First-principles data

PBEsol predicts that Pd2Ga3 (P-3m1) has a lowest optical phonon at the zone centre (negative if imaginary) of 99.94 cm⁻¹. PBEsol predicts that WNb2Si2 (P4/mbm, no. 127) has a volume of 15.1 Å³ per atom.